Simulation summary

Cd4SO3 (P63mc); WC; ΔHf: -0.95 eV/atom
ordered ZrGa0.5Al1.5 (R-3m); PET-MAD-S 1.6 (machine-learned potential); ΔHf: -0.61 eV/atom